First-principles data

initially bare amorphous HfO2, with O replaced by 2 Cl at 0.8 per nm², recoil ejection of Hf from the surface, kick along the outward normal to the Hf atom, which has 5 Hf-O and 1 Hf-Cl bonds to the surface and lies 1.50 Å below the highest atom, 1.19 nm² cell at 0 K, one trajectory after a recoil of 18.69 eV, the departing fragment being the kicked atoms with any ligands that hung on them, less any that have broken away by r2SCAN molecular dynamics (remark: a learned potential made the glass) → total on-site magnetic moment of the departing fragment's atoms at 113.92 fs 0.00 μ_B, total on-site magnetic moment of the departing fragment's atoms at 150.38 fs 0.00 μ_B, total on-site magnetic moment of the departing fragment's atoms at 183.37 fs 0.00 μ_B, total on-site magnetic moment of the departing fragment's atoms at 226.39 fs 0.00 μ_B, total on-site magnetic moment of the departing fragment's atoms at 286.26 fs 0.04 μ_B